According to DFT-HSE06, Tm(OH)₂Cl in P2₁/m, monoclinic (remark: 4f levels left out) has a theoretical band gap Eg of 6.2 eV.